Calculated properties

When YBaF5 (space group P4/mmm) is calculated with r²SCAN, the field gradient Vzz (Ba) is 1.92 ×10²¹ V/m², the field gradient's asymmetry (Ba) is 0.00, the quadrupole coupling size (Ba) is 11.0 MHz, the highest NQR line (Ba) is 5.48 MHz, the field gradient Vzz (Y) is 3.10 ×10²¹ V/m² and the field gradient's asymmetry (Y) is 0.00.

We ran r2SCAN+rVV10 on GaBa3Sb3 (space group Pnma) and found that its field gradient Vzz (Ga) is -3.02 ×10²¹ V/m², its field gradient's asymmetry (Ga) is 0.65, its quadrupole coupling size (Ga) is 12.5 MHz and its highest NQR line (Ga) is 6.67 MHz.

We ran r2SCAN+rVV10 on BaPdAs (space group P63/mmc) and found that its field gradient Vzz (Ba) is -7.79 ×10²¹ V/m², its field gradient's asymmetry (Ba) is 0.00, its quadrupole coupling size (Ba) is 44.5 MHz, its highest NQR line (Ba) is 22.2 MHz, its field gradient Vzz (As) is -14.0 ×10²¹ V/m² and its field gradient's asymmetry (As) is 0.00.

We ran r2SCAN+rVV10 on MgWO6Te (space group R3) and found that its field gradient Vzz (Mg) is 0.27 ×10²¹ V/m², its field gradient's asymmetry (Mg) is 0.00, its quadrupole coupling size (Mg) is 1.29 MHz, its highest NQR line (Mg) is 0.387 MHz, its field gradient Vzz (W) is 28.4 ×10²¹ V/m² and its field gradient's asymmetry (W) is 0.00.

When double perovskite PtMgLa2O6 is calculated with r²SCAN, the field gradient Vzz (La) is -11.7 ×10²¹ V/m², the field gradient's asymmetry (La) is 0.37, the quadrupole coupling size (La) is 58.0 MHz, the highest NQR line (La) is 12.3 MHz, the field gradient Vzz (Mg) is -0.08 ×10²¹ V/m² and the field gradient's asymmetry (Mg) is 0.49.

We ran r2SCAN+rVV10 on Ba3OSe2 (space group C2/c) and found that its field gradient Vzz (O) is -1.03 ×10²¹ V/m², its field gradient's asymmetry (O) is 0.76, its quadrupole coupling size (O) is 0.637 MHz and its highest NQR line (O) is 0.175 MHz.

When Zn3NiCa3 (space group C2/m) is calculated with r²SCAN, the field gradient Vzz (Ni) is -1.28 ×10²¹ V/m², the field gradient's asymmetry (Ni) is 0.09, the quadrupole coupling size (Ni) is 5.01 MHz and the highest NQR line (Ni) is 2.51 MHz.

When SrS3O9 (space group P21) is calculated with r²SCAN, the field gradient Vzz (Sr) is 3.72 ×10²¹ V/m², the field gradient's asymmetry (Sr) is 0.73, the quadrupole coupling size (Sr) is 27.4 MHz and the highest NQR line (Sr) is 4.37 MHz.

We ran r²SCAN on Pt5MgSc4 (space group P4/mmm) and found that its field gradient Vzz (Mg) is 0.11 ×10²¹ V/m², its field gradient's asymmetry (Mg) is 0.00, its quadrupole coupling size (Mg) is 0.514 MHz and its highest NQR line (Mg) is 0.154 MHz.

We ran r²SCAN on Zn3Pd2CoHf3 (space group P-62m) and found that its field gradient Vzz (Hf) is -13.3 ×10²¹ V/m², its field gradient's asymmetry (Hf) is 0.61, its quadrupole coupling size (Hf) is 1087 MHz, its highest NQR line (Hf) is 224 MHz, its field gradient Vzz (Co) is 2.17 ×10²¹ V/m² and its field gradient's asymmetry (Co) is 0.00.

We ran r²SCAN on TiMoGaC (space group P-6m2) and found that its field gradient Vzz (Ti) is 1.80 ×10²¹ V/m², its field gradient's asymmetry (Ti) is 0.00, its quadrupole coupling size (Ti) is 10.7 MHz, its highest NQR line (Ti) is 2.30 MHz, its field gradient Vzz (Mo) is 1.04 ×10²¹ V/m² and its field gradient's asymmetry (Mo) is 0.00.

We ran r²SCAN on AgFeSrP (space group P4/nmm) and found that its field gradient Vzz (Sr) is -5.26 ×10²¹ V/m², its field gradient's asymmetry (Sr) is 0.01, its quadrupole coupling size (Sr) is 38.8 MHz, its highest NQR line (Sr) is 6.46 MHz, its field gradient Vzz (Fe) is 0.79 ×10²¹ V/m² and its field gradient's asymmetry (Fe) is 0.00.